DFT results

β-Si3N4, H_i-O_i pair
functional: HSE06
remark: the host may rearrange around H_i–O_i(-1)
metastable acceptor level (0/−) above Ev: 1.21 eV
metastable acceptor level (0/−) below Ec: 4.56 eV